{"compound": "zinc-blende SiGe", "space_group": "F-43m", "system": "vacancy of Ge next to a vacancy of Si, an ordered alloy, charge -1, spin 1/2, about C1 symmetry, nucleus: Ge with 4 Si at 2.41 to 2.60 Å, 5.32 Å from the atom with the most spin", "method": "HSE06", "remark": "the ground state is unsure; sensitive to the k-mesh; rough, as it's sensitive to the k-mesh; the isotropic part lacks core polarization", "isotropic hyperfine coupling A_iso of the ⁷³Ge nucleus [MHz]": -19.4, "⁷³Ge anisotropic hf coupling A_aniso (A∥ = A_iso + 2A_aniso) [MHz]": -1.47}
{"compound": "germanium-I", "system": "Va_Ge-Va_Ge complex, at the measured lattice, charge -3, spin 1/2, about C1 symmetry, nucleus: Ge with 3 Ge at 2.50 to 2.52 Å, 5.36 Å from the atom with the most spin", "method": "HSE06", "remark": "probably depends on the cell's size; sensitive to the k-mesh; the isotropic part lacks core polarization", "isotropic hyperfine coupling A_iso of the ⁷³Ge nucleus [MHz]": -49.7, "⁷³Ge anisotropic hf coupling A_aniso (A∥ = A_iso + 2A_aniso) [MHz]": -0.90}